Computed values

| crystal | space group | system | measured | theory | formation energy from the elements [eV/atom] |
|---|---|---|---|---|---|
| orthorhombic LiAlCr$_2$V$_2$O$_8$ | Imm2 | - | - | r²SCAN+U | -2.6 |
| Zn16Ge15BiSb31Te | P1 | - | - | HSEsol | 0.0 |
| monoclinic copper mercury tin telluride (Cu2HgSnTe4) | Pc, monoclinic | no spin | - | r²SCAN+rVV10 | -0.2 |
| Sr3FeGaO6 | Cmmm | - | - | r²SCAN+U | -2.6 |
| hexagonal Zr$_5$ZnGe$_3$ | P6$_3$/mcm | - | - | DFT-r2SCAN | -0.8 |
| orthorhombic Ta$_2$GeB$_3$ | Cmcm | - | - | DFT-r2SCAN | -0.5 |
| cubic MgZr$_6$N$_8$ | Fm-3m | - | - | DFT-PBEsol | -1.7 |
| beta-tungsten monoboride | Cmcm | - | WB (I41/amd): formation enthalpy = -17 kcal/mol (298 K) | DFT-r2SCAN | -0.4 |
| tetragonal CaYO$_2$ | P4/mmm | - | - | DFT-PBEsol | -3.0 |
| orthorhombic MnCoPtSn | Pmmn | - | - | DFT-r2SCAN | -0.3 |
| hexagonal HgTiTe$_2$ | P6$_3$/mmc | - | - | DFT-r2SCAN | -0.6 |
| tetragonal Ta$_5$W$_{17}$SiSb | I4mm | - | - | DFT-r2SCAN | 0.0 |
| tetragonal ReOsAlSi$_2$ | I4mm | - | - | DFT-r2SCAN | -0.5 |
| trigonal TiRu$_4$Ga$_5$ | P-3m1 | - | - | DFT-r2SCAN | -0.3 |
| K5In4I9 | I4/mmm | - | - | r²SCAN+rVV10 | -1.1 |
| monoclinic Ge$_{29}$Se$_{27}$ | Cm | - | - | r²SCAN+D4 | -0.2 |
| trigonal Y$_{12}$O$_{12}$(CN$_2$)$_4$TeSe | P-3m1 | - | - | DFT-r2SCAN | -2.6 |
| trigonal Sc$_2$Ge$_2$Te$_5$ | P-3m1 | - | - | DFT-r2SCAN | -0.8 |
| tetragonal BeSiB$_2$ | I4$_1$/amd | - | - | DFT-r2SCAN | 0.1 |
| orthorhombic Pd$_8$Au$_7$In$_3$ | Cmmm | - | - | r²SCAN+rVV10 | -0.3 |
| V17S32 | C2/m | - | - | DFT-r2SCAN | -1.1 |
| CuPt-type PtAg | - | - | - | DFT-r2SCAN | -0.1 |
| Zr3SnO8 | Cmm2 | - | - | DFT-r2SCAN | -3.2 |
| rhombohedral CuVO$_3$ | R3c | no spin | - | r²SCAN+U | -1.7 |
| monoclinic RbAgHfTe$_2$S | P2$_1$/m | - | - | r²SCAN+rVV10 | -1.1 |
| cubic ordered Cs$_{0.125}$K$_{0.875}$Si | Pa-3 | no spin | - | r²SCAN+rVV10 | -0.1 |
| rhombohedral Fe$_{13}$Cu$_2$Si$_4$ | R-3m | - | - | DFT-r2SCAN | -0.1 |
| tetragonal GaTaO$_4$ (gallium orthotantalate) | I4$_1$md | - | - | r²SCANh | -2.7 |
| rhombohedral Ti$_9$O$_2$N$_8$ | R-3m | - | - | DFT-r2SCAN | -2.1 |
| rhombohedral Co$_3$SeS$_4$ | R3m | - | - | DFT-r2SCAN | -0.4 |
| monoclinic Pb$_2$AcIClF$_5$ | C2 | - | - | r²SCAN+rVV10 | -2.9 |
| monoclinic AgVMoO5(TeO3) | P2_1/c | - | - | DFT-r2SCAN | -1.7 |